Simulation summary

tetragonal (P42/nmc) ZrO2 with Sc on 6.25% of the cation sites and V on 6.25% of the cation sites, stress-free, one quasi-random Zr28Sc2V2O64 cell by DFT-PBEsol (remark: the same calculation in r2SCAN+rVV10 missed its lab check) => energy relative to the polar Pca21 phase -16.1 meV per formula unit
HfO₂ in the tetragonal P42/nmc phase with 6.25% silicon and 6.25% tin substitution on the cation sublattice, σ = 0, single SQS configuration, Hf₂₈Si₂Sn₂O₆₄ by HSE06 on r²SCAN+rVV10 geometries (remark: the same calculation in r2SCAN+rVV10 missed its lab check; the polar phase is strongly distorted; the tetragonal cell is distorted, and is tetragonal only on average) => energy relative to the polar Pca21 phase -30.3 meV per formula unit
(Ca, W) co-doped monoclinic HfO₂ (P21/c) with 3.12% Ca and 3.12% W on the cation sites, σ = 0, single SQS configuration, Hf₃₀CaWO₆₄ by DFT (LDA) (remark: not checked against measurements) => energy relative to the polar Pca21 phase -44.6 meV per formula unit
orthorhombic Pbca (antipolar) HfO₂ doped with Mg at a 3.12% cation-site fraction and O-deficient through 1.56% compensating and 1.56% uncompensated O-site vacancies, σ = 0, single SQS configuration, Hf₃₁MgO₆₂ by HSE06 on r²SCAN+rVV10 geometries (remark: not checked against measurements) => energy relative to the polar Pca21 phase -8.0 meV per formula unit
antipolar orthorhombic (Pbca) Hf0.5Zr0.5O2 with Sc on 6.25% of the cation sites and Cl on 3.12% of the anion sites, stress-free, one quasi-random Hf15Zr15Sc2O62Cl2 cell by DFT-r2SCAN (remark: not checked against measurements) => energy relative to the polar Pca21 phase -14.1 meV per formula unit
tetragonal P42/nmc HfO₂ with Tb substituting 12.5% of the cation sites and charge-compensating vacancies on 3.12% of the O sites, σ = 0, single SQS configuration, Hf₂₈Tb₄O₆₂ by DFT-r2SCAN (remark: the same calculation in r2SCAN+rVV10 missed its lab check; the tetragonal cell is distorted, and is tetragonal only on average) => energy relative to the polar Pca21 phase -8.7 meV per formula unit
antipolar orthorhombic (Pbca) Hf0.5Zr0.5O2 with Gd on 12.5% of the cation sites and F on 6.25% of the anion sites, stress-free, one quasi-random Hf14Zr14Gd4O60F4 cell by DFT-r2SCAN (remark: not checked against measurements) => energy relative to the polar Pca21 phase -9.3 meV per formula unit
yttrium and vanadium co-doped ZrO₂, antipolar orthorhombic phase (Pbca), at 9.38% and 9.38% of cation sites, respectively, σ = 0, single SQS configuration, Zr₂₆Y₃V₃O₆₄ by DFT-PBEsol (remark: not checked against measurements; the polar phase is strongly distorted) => energy relative to the polar Pca21 phase 21.6 meV per formula unit
tetragonal (P42/nmc) HfO2 with Sc on 9.38% of the cation sites and P on 9.38% of the cation sites, stress-free, one quasi-random Hf26Sc3P3O64 cell by DFT-r2SCAN (remark: the same calculation in r2SCAN+rVV10 missed its lab check; the tetragonal cell is distorted, and is tetragonal only on average) => energy relative to the polar Pca21 phase -123.1 meV per formula unit
(Al, W) co-doped monoclinic Hf₀.₅Zr₀.₅O₂ (P21/c) with 6.25% Al and 3.12% W on the cation sites, σ = 0, single SQS configuration, Zr₁₅Hf₁₄Al₂WO₆₄ by r²SCAN+rVV10 (remark: not checked against measurements) => energy relative to the polar Pca21 phase -32.7 meV per formula unit
nonpolar Pbcn phase of HfO₂ with 6.25% cation-site La and 3.12% anion-site H substitution, σ = 0, single SQS configuration, Hf₃₀La₂O₆₂H₂ by r²SCAN+rVV10 (remark: not checked against measurements) => energy relative to the polar Pca21 phase 66.5 meV per formula unit
tetragonal P42/nmc HfO₂ with Tb substituting 18.8% of the cation sites and charge-compensating vacancies on 4.69% of the O sites, σ = 0, single SQS configuration, Hf₂₆Tb₆O₆₁ by r²SCAN+rVV10 (remark: this method missed its lab check; the polar phase is strongly distorted; the tetragonal cell is distorted, and is tetragonal only on average; nearer to cubic than to tetragonal) => energy relative to the polar Pca21 phase -31.4 meV per formula unit
non-polar orthorhombic (Pbcn) Hf0.5Zr0.5O2 with C on 3.12% of the anion sites and compensating vacancies on 3.12% of the O sites, σ = 0, single SQS configuration, Hf₁₆Zr₁₆C₂O₆₀ by HSE06 on r²SCAN+rVV10 geometries (remark: not checked against measurements) => energy relative to the polar Pca21 phase 108.9 meV per formula unit
tetragonal (P42/nmc) ZrO2 with Sc on 9.38% of the cation sites and V on 9.38% of the cation sites, stress-free, one quasi-random Zr26Sc3V3O64 cell by r²SCAN+rVV10 (remark: this method missed its lab check) => energy relative to the polar Pca21 phase -33.9 meV per formula unit
monoclinic (P21/c) Hf0.5Zr0.5O2 with La on 3.12% of the cation sites, Gd on 3.12% of the cation sites and compensating vacancies on 1.56% of the O sites, stress-free, one quasi-random Hf15Zr15LaGdO63 cell by DFT (LDA) (remark: not checked against measurements) => energy relative to the polar Pca21 phase -22.7 meV per formula unit
Al/Cl co-doped ZrO₂ (antipolar o-phase, Pbca, 3.12% Al on cation sites, 1.56% Cl on anion sites), σ = 0, single SQS configuration, Zr₃₁AlO₆₃Cl by HSE06 on r²SCAN+rVV10 geometries (remark: not checked against measurements) => energy relative to the polar Pca21 phase 7.4 meV per formula unit
tetragonal (P42/nmc) ZrO2 with Ge on 3.12% of the cation sites and Sn on 3.12% of the cation sites, stress-free, one quasi-random Zr30GeSnO64 cell by HSE06 on r²SCAN+rVV10 geometries (remark: the same calculation in r2SCAN+rVV10 missed its lab check) => energy relative to the polar Pca21 phase 2.7 meV per formula unit
(La, V) co-doped monoclinic HfO₂ (P21/c) with 6.25% La and 6.25% V on the cation sites, σ = 0, single SQS configuration, Hf₂₈La₂V₂O₆₄ by r²SCAN+rVV10 (remark: not checked against measurements) => energy relative to the polar Pca21 phase -25.0 meV per formula unit
m-HfO₂ (space group P21/c) with substitutional Gd at 6.25% of cation sites and F at 3.12% of anion sites, σ = 0, single SQS configuration, Hf₃₀Gd₂O₆₂F₂ by DFT (LDA) (remark: not checked against measurements) => energy relative to the polar Pca21 phase -38.3 meV per formula unit
antipolar orthorhombic (Pbca) ZrO2 with Sr on 3.12% of the cation sites and Mo on 3.12% of the cation sites, stress-free, one quasi-random Zr30SrMoO64 cell by DFT (LDA) (remark: not checked against measurements) => energy relative to the polar Pca21 phase -15.9 meV per formula unit
monoclinic (P21/c) HfO2 with Mg on 6.25% of the cation sites and Ta on 12.5% of the cation sites, stress-free, one quasi-random Hf26Ta4Mg2O64 cell by DFT-PBEsol (remark: not checked against measurements) => energy relative to the polar Pca21 phase -72.0 meV per formula unit
monoclinic (P21/c) HfO2 with Y on 12.5% of the cation sites and W on 6.25% of the cation sites, stress-free, one quasi-random Hf26Y4W2O64 cell by DFT-r2SCAN (remark: not checked against measurements) => energy relative to the polar Pca21 phase -49.6 meV per formula unit
monoclinic (P21/c) Hf0.5Zr0.5O2 with Ge on 6.25% of the cation sites and Ce on 6.25% of the cation sites, stress-free, one quasi-random Hf14Zr14Ge2Ce2O64 cell by HSE06 on r²SCAN+rVV10 geometries (remark: not checked against measurements) => energy relative to the polar Pca21 phase -50.8 meV per formula unit
La/H co-substituted tetragonal Hf₀.₅Zr₀.₅O₂ of space group P42/nmc, with La on 6.25% of cation sites and H on 3.12% of anion sites, σ = 0, single SQS configuration, Hf₁₅Zr₁₅La₂O₆₂H₂ by DFT (LDA) (remark: the same calculation in r2SCAN+rVV10 missed its lab check) => energy relative to the polar Pca21 phase 29.8 meV per formula unit
tetragonal (P42/nmc) Hf0.25Zr0.75O2 with Si on 3.12% of the cation sites, stress-free, one quasi-random Zr24Hf7SiO64 cell by DFT (LDA) (remark: the same calculation in r2SCAN+rVV10 missed its lab check) => energy relative to the polar Pca21 phase -17.9 meV per formula unit
antipolar orthorhombic (Pbca) ZrO2 with La on 3.12% of the cation sites and H on 1.56% of the anion sites, stress-free, one quasi-random Zr31LaO63H cell by HSE06 on r²SCAN+rVV10 geometries (remark: not checked against measurements) => energy relative to the polar Pca21 phase -4.4 meV per formula unit
monoclinic (P21/c) Hf0.5Zr0.5O2 with Y on 3.12% of the cation sites and F on 1.56% of the anion sites, stress-free, one quasi-random Zr16Hf15YO63F cell by HSE06 on r²SCAN+rVV10 geometries (remark: not checked against measurements) => energy relative to the polar Pca21 phase -62.7 meV per formula unit
germanium and titanium co-doped Hf₀.₅Zr₀.₅O₂, antipolar orthorhombic phase (Pbca), at 3.12% and 3.12% of cation sites, respectively, σ = 0, single SQS configuration, Hf₁₅Zr₁₅GeTiO₆₄ by DFT-r2SCAN (remark: not checked against measurements) => energy relative to the polar Pca21 phase 2.9 meV per formula unit
P21/c Hf₀.₂₅Zr₀.₇₅O₂ with 12.5% of the cations replaced by Gd, charge-balanced by O vacancies at 3.12% site concentration, σ = 0, single SQS configuration, Zr₂₁Hf₇Gd₄O₆₂ by DFT-PBEsol (remark: not checked against measurements; the polar phase is strongly distorted; a more distorted form of the stress-free polar phase is lower) => energy relative to the polar Pca21 phase -47.1 meV per formula unit
orthorhombic Pbca (antipolar) ZrO₂ doped with Sr at a 3.12% cation-site fraction and O-deficient through 1.56% compensating and 3.12% uncompensated O-site vacancies, σ = 0, single SQS configuration, Zr₃₁SrO₆₁ by DFT-r2SCAN (remark: not checked against measurements) => energy relative to the polar Pca21 phase -8.5 meV per formula unit
Hf₀.₅Zr₀.₅O₂ in the tetragonal P42/nmc phase with 6.25% gallium and 6.25% phosphorus substitution on the cation sublattice, σ = 0, single SQS configuration, Hf₁₄Zr₁₄Ga₂P₂O₆₄ by r²SCAN+rVV10 (remark: this method missed its lab check; the tetragonal cell is distorted, and is tetragonal only on average) => energy relative to the polar Pca21 phase -90.4 meV per formula unit
(Sc, V) co-doped monoclinic HfO₂ (P21/c) with 6.25% Sc and 6.25% V on the cation sites, σ = 0, single SQS configuration, Hf₂₈Sc₂V₂O₆₄ by DFT-r2SCAN (remark: not checked against measurements) => energy relative to the polar Pca21 phase -56.2 meV per formula unit